Task: estimate the DFT (r2SCAN) result for tetragonal Ag2MnSnS4 (I-42m).
Answer: mean Mn spin magnetic moment including the spin polarization it induces 5 Bohr magnetons

Task: estimate the r2SCAN+U+rVV10 result for monoclinic CuMn3Br8 (C2/m).
Answer: mean Cu spin magnetic moment including the spin polarization it induces 1 Bohr magnetons

Task: estimate the DFT (r2SCAN) result for CuRuO3 (Im-3).
Answer: mean Ru spin magnetic moment including the spin polarization it induces 1.87 Bohr magnetons

Task: estimate the r2SCAN+U result for monoclinic Na2BaFeV2O8 (C2/m).
Answer: mean Fe spin magnetic moment including the spin polarization it induces 4 Bohr magnetons

Q: What does r2SCAN+U+rVV10 give for monoclinic KCuVCl6 (C2)?
A: The mean Cu spin magnetic moment including the spin polarization it induces is 1 Bohr magnetons and the mean V spin magnetic moment including the spin polarization it induces is 2 Bohr magnetons.

Q: What does r2SCAN+U give for triclinic Sr2ZrVO6 (P-1)?
A: The mean V spin magnetic moment including the spin polarization it induces is 1 Bohr magnetons.

Q: What does r2SCAN+U+rVV10 give for tetragonal Cs2NiBr5 (I4mm)?
A: The mean Ni spin magnetic moment including the spin polarization it induces is 1 Bohr magnetons.

Task: estimate the DFT (r2SCAN) result for cubic Ta2VRu (Fm-3m).
Answer: mean V spin magnetic moment including the spin polarization it induces 0.84 Bohr magnetons

Task: estimate the r2SCAN+U+rVV10 result for monoclinic InTiVCl6 (C2/c).
Answer: mean Ti spin magnetic moment including the spin polarization it induces 1 Bohr magnetons and mean V spin magnetic moment including the spin polarization it induces 3 Bohr magnetons

Q: What does DFT (r2SCAN) give for monoclinic ZnPdF4 (C2/c)?
A: The mean Pd spin magnetic moment including the spin polarization it induces is 2 Bohr magnetons.

Task: estimate the DFT (r2SCAN) result for orthorhombic ZrTiZn4 (Pmmm).
Answer: mean Ti spin magnetic moment including the spin polarization it induces 0.82 Bohr magnetons

Q: What does DFT (r2SCAN) give for Ca2Fe2O5 (Pbam)?
A: The mean Fe spin magnetic moment including the spin polarization it induces is 4.6 Bohr magnetons.